Within r²SCAN+rVV10, the Rh(110)/w-Al0.67Sc0.33N(0001)/Rh(110) capacitor in short circuit (8 cation planes thick, ordered alloy with zigzag chains of the rarer cation, fcc Rh strained to fit the film, abrupt single-domain model, at the interface that the polarization points toward) (remark: not checked against measurements; the electrode is strained by up to 5.0%) is found to have an interfacial N–Rh contact density (N in the film, Rh in the electrode) of 7.2 per nm², a minimum N(film)–Rh(electrode) interatomic distance d_min of 2.28 angstrom, an average N–Rh contact length (N in the film, Rh in the electrode) of 2.38 angstrom, an interfacial Al–Rh contact density (Al in the film, Rh in the electrode) of 22.9 per nm², a minimum Al(film)–Rh(electrode) interatomic distance d_min of 2.41 angstrom and an average Al–Rh contact length (Al in the film, Rh in the electrode) of 2.76 angstrom.